Calculations on tetragonal Cs2KRbS2 (P-4m2) with DFT (r2SCAN) yield a lowest optical phonon at the zone centre (negative if imaginary) of 40.09 cm⁻¹, a mean electronic relative permittivity of 3.119, a long-wavelength refractive index (mean over directions) of 1.766 and a birefringence (extraordinary less ordinary index) of 0.000.